Simulation summary

We ran DFT-HSE06 on Hf<sub>Al</sub>-V<sub>N</sub> in AlN (charge -1, spin 1/2, about C1 symmetry, nucleus: Al with 3 N at 1.93 to 1.95 Å, 2.83 Å from the atom with the most spin) and found that its quadrupole coupling eQVzz/h of ²⁷Al is -5.20 MHz, its field-gradient asymmetry η is 0.46, its net spin on the atom (in its Voronoi cell) is 0.164 electrons, its net s spin on the atom (in its PAW sphere) is 0.027 electrons, its net p spin on the atom (in its PAW sphere) is 0.035 electrons and its net d spin on the atom (in its PAW sphere) is 0.005 electrons.